[r2SCAN+rVV10] adsorbed W cluster of 2 atoms on alpha-cristobalite SiO2 (101) having 4.9 NH2 sites per nm² (remark: the surface is metastable, as it has a lower form; this method missed its lab check; reactions weren't searched for, so a lower one may exist): energy of the surface-bond-breaking configuration relative to the lowest-energy intact configuration = -1.41 eV
[r2SCAN+rVV10] 3-atom Rh cluster on TiN(111), with a full layer of O in the places of the next N, and H on one O in three (remark: an idealized termination; this method missed its lab check; reactions weren't searched for, so a lower one may exist): energy of the surface-bond-breaking configuration relative to the lowest-energy intact configuration = -2.23 eV